ScMnSnN (P-6m2) was studied in MACE-MPA-0 (machine-learned potential), where its elastic stiffness constant C44 equals 39.36 GPa, its Poisson's ratio (Voigt–Reuss–Hill average) equals 0.271, its longitudinal sound speed in the polycrystalline material equals 4.687 km/s, its transverse wave speed cT in a polycrystalline solid equals 2.626 km/s and its elastic Debye temperature θD equals 344.0 K. Within PET-OMat-S (machine-learned potential), CaAlBSnO6 (R3) is found to have an elastic stiffness constant C44 of 34.26 GPa, a Poisson's ratio (Voigt–Reuss–Hill average) of 0.359, a longitudinal sound speed in the polycrystalline material of 5.864 km/s, a transverse wave speed cT in a polycrystalline solid of 2.750 km/s and an elastic Debye temperature θD of 399.1 K. Within PET-OMat-S (machine-learned potential), MnAlSn (P4/nmm) is found to have an elastic stiffness constant C44 of 48.50 GPa, a Poisson's ratio (Voigt–Reuss–Hill average) of 0.230, a longitudinal sound speed in the polycrystalline material of 4.777 km/s, a transverse wave speed cT in a polycrystalline solid of 2.827 km/s and an elastic Debye temperature θD of 359.1 K. Within EAM (force field), Au3Cu2 (R-3m) is found to have an elastic stiffness constant C44 of 32.73 GPa, a Poisson's ratio (Voigt–Reuss–Hill average) of 0.395, a longitudinal sound speed in the polycrystalline material of 3.530 km/s, a transverse wave speed cT in a polycrystalline solid of 1.468 km/s and an elastic Debye temperature θD of 199.9 K. Mg2TaO3 (P-3m1) was studied in PET-OMat-S (machine-learned potential), where its elastic stiffness constant C44 equals 129.9 GPa, its Poisson's ratio (Voigt–Reuss–Hill average) equals 0.227, its longitudinal sound speed in the polycrystalline material equals 6.757 km/s, its transverse wave speed cT in a polycrystalline solid equals 4.016 km/s and its elastic Debye temperature θD equals 614.7 K. Within DFT-r2SCAN, CeZnGe (P63/mmc) (remark: doubtful) is found to have an elastic stiffness constant C44 of 58.64 GPa, a Poisson's ratio (Voigt–Reuss–Hill average) of 0.188, a longitudinal sound speed in the polycrystalline material of 4.641 km/s, a transverse wave speed cT in a polycrystalline solid of 2.878 km/s and an elastic Debye temperature θD of 335.8 K. Mg2Hg3SSe4 (R3m) was studied in PET-OMat-S (machine-learned potential), where its elastic stiffness constant C44 equals 13.46 GPa, its Poisson's ratio (Voigt–Reuss–Hill average) equals 0.343, its longitudinal sound speed in the polycrystalline material equals 3.306 km/s, its transverse wave speed cT in a polycrystalline solid equals 1.615 km/s and its elastic Debye temperature θD equals 176.8 K. Within PET-OMat-S (machine-learned potential), KRb2Ag3BiSb (R3m) is found to have an elastic stiffness constant C44 of 5.73 GPa, a Poisson's ratio (Voigt–Reuss–Hill average) of 0.357, a longitudinal sound speed in the polycrystalline material of 2.068 km/s, a transverse wave speed cT in a polycrystalline solid of 0.976 km/s and an elastic Debye temperature θD of 99.64 K. Within PET-OMAD-S (machine-learned potential), In2AlN2P (P3m1) is found to have an elastic stiffness constant C44 of 29.47 GPa, a Poisson's ratio (Voigt–Reuss–Hill average) of 0.345, an estimated Vickers hardness (empirical correlation) of 5.666 GPa, a longitudinal sound speed in the polycrystalline material of 5.510 km/s, a transverse wave speed cT in a polycrystalline solid of 2.679 km/s and an elastic Debye temperature θD of 350.6 K. Li3Sn (Fm-3m) was studied in DFT-PBEsol, where its elastic stiffness constant C44 equals 38.36 GPa, its Poisson's ratio (Voigt–Reuss–Hill average) equals 0.220, its longitudinal sound speed in the polycrystalline material equals 4.183 km/s, its transverse wave speed cT in a polycrystalline solid equals 2.507 km/s and its elastic Debye temperature θD equals 320.0 K. MoFe2Pt3 (P4/mmm) was studied in MACE-MPA-0 (machine-learned potential), where its elastic stiffness constant C44 equals 126.5 GPa, its Poisson's ratio (Voigt–Reuss–Hill average) equals 0.296, its longitudinal sound speed in the polycrystalline material equals 4.986 km/s, its transverse wave speed cT in a polycrystalline solid equals 2.683 km/s and its elastic Debye temperature θD equals 365.5 K. TiRhCoCd (F-43m) was studied in DFT-PBEsol, where its elastic stiffness constant C44 equals 75.93 GPa, its Poisson's ratio (Voigt–Reuss–Hill average) equals 0.354, its longitudinal sound speed in the polycrystalline material equals 5.357 km/s, its transverse wave speed cT in a polycrystalline solid equals 2.547 km/s and its elastic Debye temperature θD equals 352.7 K.